Computed values

According to r2SCAN+rVV10, orthorhombic Bi₂ZnK₄ (C222₁) has an energy separation ΔE to the next valence band of 0.03 eV.
At the r2SCAN+rVV10 level, orthorhombic BiBaS₃ (P2₁2₁2₁) shows an energy separation ΔE to the next valence band of 0.00 eV.
At the r2SCAN meta-GGA level, monoclinic zinc pyroarsenate (C2/c) shows an energy separation ΔE to the next valence band of 0.00 eV.
At the r2SCAN+rVV10 level, SrAuScTe3 (Pnma) shows an energy separation ΔE to the next valence band of 0.07 eV.